When [Hf(C₂H₄NO₂)(OH)₃(H₂O)₂] dissolved in water (distorted pentagonal bipyramidal, singlet, ligand bound by 1 O on N and 1 carbonyl O, protonated at amide N; ligand, in any protonation state: acetohydroxamate) is calculated with B3LYP-D4/C-PCM with no outer waters, the bond length from Hf to the ligand's O on N is 2.208 Å, the bond length from Hf to the ligand's carbonyl O is 2.273 Å, the shortest Hf–OH bond length is 2.030 Å, the longest Hf–OH bond length is 2.084 Å, the shortest Hf–O(water) distance is 2.326 Å and the greatest hafnium–oxygen bond length to an aqua ligand is 2.373 Å.